At the TASK level, interstitial Zn near the interface of amorphous HfO2 on amorphous InGaZn4O7 (0.5 Å into the amorphous HfO2 from interface 2, bonded to 5 O at charge +2) (remark: one site in one model; shallow levels aren't counted) shows a stable charge across the gap of amorphous InGaZn4O7 of 2 e.